Calculated properties

Q: What does hybrid DFT (HSE06) give for the (100) surface of InGa2As2Sb (I-4m2) (4.2 Å film) (remark: doubtful: it includes the strain energy of another functional's geometry)?
A: The surface energy is 0.44 J m-2.

Q: What does DFT (LDA) give for a (100)-oriented aluminum antimonide surface (P42/mnm) (d_slab = 11.2 Å) (remark: doubtful: it includes the strain energy of another functional's geometry)?
A: The surface energy is 0.45 J m-2.

Q: What does DFT (PBEsol) give for a (100)-oriented ZrMoN surface (P4/nmm) (d_slab = 6.4 Å)?
A: The surface energy is 3.16 J m-2.

Q: What does hybrid DFT (HSE06) give for a (010)-oriented dihafnium nitride surface (Pnnm) (d_slab = 13.6 Å) (remark: doubtful: it includes the strain energy of another functional's geometry)?
A: The surface energy is 2.67 J m-2.

Task: estimate the HISS result for a (010)-oriented ordered K0.5Na0.5TlO surface (Cm) (d_slab = 3.5 Å) (remark: doubtful: it includes the strain energy of another functional's geometry).
Answer: surface energy 0.27 J m-2

Task: estimate the hybrid DFT (HSE06) result for a (11-20)-oriented Zr2TaSiC4 surface (P3m1) (d_slab = 8.5 Å) (remark: doubtful: it includes the strain energy of another functional's geometry).
Answer: surface energy 1.52 J m-2

Q: What does hybrid DFT (HSE06) give for a (110)-oriented GdHg surface (Pm-3m) (d_slab = 13.1 Å) (remark: doubtful: it includes the strain energy of another functional's geometry)?
A: The surface energy is 0.90 J m-2.

Task: estimate the TM result for a (11-20)-oriented silver aluminum diselenide surface (R-3m) (d_slab = 3.7 Å).
Answer: surface energy 0.23 J m-2

Q: What does DFT (PBEsol) give for a (101)-oriented silver difluoride surface (I4/mcm) (d_slab = 3.7 Å)?
A: The surface energy is 0.21 J m-2.

Q: What does HISS give for a (010)-oriented Ir5Rh4 surface (Immm) (d_slab = 8.1 Å) (remark: doubtful: it includes the strain energy of another functional's geometry)?
A: The surface energy is 3.25 J m-2.

Task: estimate the hybrid DFT (HSE06) result for a (101)-oriented UCuSb2 surface (P4/nmm) (d_slab = 7.8 Å) (remark: doubtful: it includes the strain energy of another functional's geometry).
Answer: surface energy 0.68 J m-2

Q: What does r2SCAN+rVV10 give for a (100)-oriented SrCuCrAs2 surface (I-4m2) (d_slab = 8.0 Å) (remark: doubtful: it includes the strain energy of another functional's geometry)?
A: The surface energy is 0.95 J m-2.

Task: estimate the DFT (PBEsol) result for a (010)-oriented ScNiGe surface (Pnma) (d_slab = 4.0 Å).
Answer: surface energy 1.84 J m-2

Task: estimate the hybrid DFT (HSE06) result for a (110)-oriented Ta2MnFe surface (P4/mmm) (d_slab = 8.6 Å) (remark: doubtful: it includes the strain energy of another functional's geometry).
Answer: surface energy 2.39 J m-2

Task: estimate the HSEsol result for a (100)-oriented BaMg2AgSi surface (I4mm) (d_slab = 6.8 Å) (remark: doubtful: it includes the strain energy of another functional's geometry).
Answer: surface energy 0.92 J m-2

Q: What does AM05 give for a (0001)-oriented iron surface (R-3m) (d_slab = 19.3 Å) (remark: doubtful: it includes the strain energy of another functional's geometry)?
A: The surface energy is 3.32 J m-2.
When Fe (phase not stated) is measured, the mean surface energy is 2.1 J/m² (generally measured just below melting point).

Q: What does hybrid DFT (HSE06) give for a (001)-oriented NbRhAs2 surface (Pnma) (d_slab = 12.7 Å) (remark: doubtful: it includes the strain energy of another functional's geometry)?
A: The surface energy is 2.03 J m-2.

Q: What does MACE-MPA-0 (machine-learned potential) give for a (110)-oriented iron monosilicide surface (Pm-3m) (d_slab = 13.5 Å)?
A: The surface energy is 1.73 J m-2.

Task: estimate the hybrid DFT (HSE06) result for a (110)-oriented Pd4Te surface (P-421c) (d_slab = 15.2 Å) (remark: doubtful: it includes the strain energy of another functional's geometry).
Answer: surface energy 1.06 J m-2

Task: estimate the hybrid DFT (HSE06) result for the (111) surface of PdZn3 (Pm-3m) (6.6 Å film) (remark: doubtful: it includes the strain energy of another functional's geometry).
Answer: surface energy 0.90 J m-2

Q: What does hybrid DFT (HSE06) give for a (010)-oriented MgPtPd4 surface (Cmmm) (d_slab = 5.8 Å) (remark: doubtful: it includes the strain energy of another functional's geometry)?
A: The surface energy is 1.48 J m-2.

Task: estimate the DFT (r2SCAN) result for the (110) surface of ZrNbMn2 (Fm-3m) (8.7 Å film).
Answer: surface energy 1.45 J m-2

Q: What does DFT (r2SCAN) give for a (100)-oriented BaPt4In6 surface (I-42m) (d_slab = 10.6 Å)?
A: The surface energy is 1.32 J m-2.

Task: estimate the DFT (r2SCAN) result for a (311)-oriented L12 NbRh3 surface (d_slab = 5.8 Å).
Answer: surface energy 2.90 J m-2